vdW-DF2 gives As substituting for S (next to 1 Sb) in Rb2Ba3Cu2Sb2S10 (space group P-1) (1 in 20) (remark: doubtful: it includes the strain energy of another functional's geometry) an energy of substitution of 2.52 eV.
PBEsol predicts that Ru3PtGa4 (space group No. 166) has an elastic constant C33 of 352.9 GPa, an elastic constant C44 of 101.1 GPa, a νH of 0.304, a polycrystalline longitudinal sound velocity of 5.473 km/s, an isotropic aggregate VS of 2.905 km/s and a θD^el of 405.2 K.
HSE06 predicts that a (11-20)-oriented surface of BaLaTe2 (space group No. 166) (slab thickness = 4.6 Å) has a computed Eg of 0.00 eV.
PBEsol+D3 predicts that Mg3CdHgSeTe4 (space group No. 1) has a cell volume per atom of 31.7 A^3/atom.
PBEsol gives SrPb3Cu2O4F4 (space group No. 38) a DOS near EF (about ±0.4 eV) of 0.293 states/eV per atom and a mixing energy relative to Sr2CuO2F2 and Pb2CuO2F2 in the I4/mmm structure of -2.987 meV atom⁻¹.
TASK predicts that BaSr5Sn2Te8 (space group No. 38) has a computed Eg of 1.46 eV.
HSE06 gives the (001) surface of LaBrI2 (space group P21/m) (7.5 Å film) a mean distance to the closest neighbouring atom of 3.197 Å, a separation of the film's two opposite outermost atomic planes of 6.338 Å and a minimum distance between any two atoms of 3.087 Å.
r2SCAN predicts that a neutral Ga-site vacancy (V_Ga) (next to 4 As) in Ga8P3As3Sb2 (space group No. 38) (vs. pure elements, 32 atoms/cell) (remark: doubtful) has a formation enthalpy of 3.40 eV.